Simulation summary

formula	space group	system	method	remark	result
FeVSiO5	C2/c	-	r2SCAN+U	-	calculated density 3.97 g/cm^3; formation energy with respect to competing phases 18 meV atom⁻¹
MnPdP	P-62m, no. 189	-	r2SCAN	-	maximum on-site magnetic moment 3.89 μB; saturation magnetisation μ_0M_s 0.00 T; spin polarization ratio at the Fermi energy (absolute value) 0.0 %; lowest energy among non-FM spin configurations, referenced to FM -8 meV per magnetic atom
MgZr3Cu4	R-3m, no. 166	-	PBE	-	magnetic moment 0.0 μB/atom
AgCrS2	R3m, no. 160	-	r2SCAN+rVV10	-	ΔHf -0.7 eV/atom
Na2NiFeO4	C2/m, no. 12	-	r2SCAN+U	-	calculated density 4.56 g/cm^3; formation energy with respect to competing phases 10 meV atom⁻¹
BaPaTaO6	P-6c2, no. 188	-	r2SCAN	-	magnetic moment 0.0 μB/atom
RbLiCrO4	P31c, no. 159	-	r2SCAN	-	calculated density 3.02 g/cm^3; formation energy with respect to competing phases -11 meV atom⁻¹; atomization energy per atom 4.61 eV/atom
LaBe2H7	P21, no. 4	-	PBEsol	-	calculated density 2.86 g/cm^3
Pb2(BF4)IF2	Cmm2, no. 35	-	optB86b-vdW	-	magnetic moment 0.0 μB/atom
SiH3Cl	Cmc21, no. 36	-	HSE06	-	calculated energy gap 6.8 eV
Ra2SbSe	C2/m, no. 12	-	r2SCAN	-	magnetic moment 0.0 μB/atom
Sr8Cu4Mn3O20	P4/mmm, no. 123	-	r2SCAN+rVV10	the magnetic order is undecided	maximum on-site magnetic moment 2.61 μB; saturation magnetisation μ_0M_s 0.35 T; spin polarization ratio at the Fermi energy (absolute value) 13 %; lowest energy among non-FM spin configurations, referenced to FM 8 meV per magnetic atom
TiV6Os	Pm-3	-	r2SCAN	-	ΔHf -0.1 eV/atom
Gd2InGe2	P4/mbm	element: H	r2SCAN	-	avg. E_bind of interstitial H -0.07 eV/atom; volume increase of the H-filled structure relative to the unfilled host 7.2 %; incorporated H content x (atoms/f.u.) 2; energy above competing phases after full H insertion 102 meV atom⁻¹; magnitude of the volume change per added H atom 4.2 Å3
Cs2HgGeTe4	I-42m	-	HSEsol	-	calculated Eg^dir 1.65 eV; calculated density 5.83 g/cm^3
TaSiI3Cl5	Pm	-	r2SCAN+rVV10	-	calculated density 3.94 g/cm^3; atomization energy per atom 3.55 eV/atom